MgO (magnesium monoxide), defect pair of a F substitutional on O and a Sc substitutional on Mg (F$_\text{O}$–Sc$_\text{Mg}$), charge 0, spin 1, about Cs symmetry | PBEsol on HSE06 geometries (remark: the ground state is unsure; not a gapped ground state in this method) | net spin on all the F atoms: 0.14 electrons | net spin on all the Mg atoms: 0.61 electrons | net spin on all the O atoms: 0.46 electrons | net spin on all the Sc atoms: 0.79 electrons
GaN (gallium mononitride), defect pair of a F substitutional on N and a Mg substitutional on Ga (F$_\text{N}$–Mg$_\text{Ga}$), charge 0, spin 1/2, about C1 symmetry | PBEsol on HSE06 geometries (remark: this charge is never the stable one) | net spin on all the F atoms: 0.12 electrons | net spin on all the Ga atoms: 0.47 electrons | net spin on all the Mg atoms: 0.03 electrons | net spin on all the N atoms: 0.38 electrons
hafnon (hafnium(IV) silicate), defect pair of a F substitutional on O and an O-site vacancy (F$_\text{O}$–V$_\text{O}$), charge 0, spin 1/2, about Cs symmetry | HSE (remark: this charge is never the stable one) | net spin on all the F atoms: 0.06 electrons | net spin on all the Hf atoms: 0.26 electrons | net spin on all the O atoms: 0.24 electrons | net spin on all the Si atoms: 0.44 electrons
ordered Hf$_{0.5}$Zr$_{0.5}$O$_{2}$ (Pc), defect pair of a F substitutional on O and a La substitutional on Zr (F$_\text{O}$–La$_\text{Zr}$), polar orthorhombic phase, Hf and Zr in alternate (001) planes, charge -1, spin 1/2, on the O site with 1 Hf and 2 Zr at a mean 2.11 Å, about C1 symmetry | HSE (remark: this charge is never the stable one) | net spin on all the F atoms: 0.02 electrons | net spin on all the Hf atoms: 0.10 electrons | net spin on all the La atoms: 0.00 electrons | net spin on all the O atoms: 0.28 electrons | net spin on all the Zr atoms: 0.60 electrons
ZrSiO4 (I41/amd), F on O's site next to N on O's site, charge +1, spin 1/2, about Cs symmetry | r2SCAN on HSE06 geometries | net spin on all the F atoms: 0.00 electrons | net spin on all the N atoms: 0.85 electrons | net spin on all the O atoms: 0.15 electrons | net spin on all the Si atoms: 0.01 electrons | net spin on all the Zr atoms: -0.02 electrons
rutile germanium(IV) oxide (P4$_{2}$/mnm), defect pair of a F substitutional on O and a N substitutional on O (F$_\text{O}$–N$_\text{O}$), charge +1, spin 1/2, about C2v symmetry | r2SCAN on HSE06 geometries | net spin on all the F atoms: 0.00 electrons | net spin on all the Ge atoms: -0.03 electrons | net spin on all the N atoms: 0.87 electrons | net spin on all the O atoms: 0.16 electrons